Simulation summary

| formula | symmetry | system | functional | result |
|---|---|---|---|---|
| Sr2PbB3P3O15 | C2 | uniaxial strain ∥ [100]: +1% | PBEsol | ΔE vs. the undeformed cell 0.397 meV atom⁻¹; σ_uniaxial (tensile > 0) 1.348 GPa |
| Lu2NiO4 | Fmmm | - | GAM | net magnetization 0.0 μB per atom |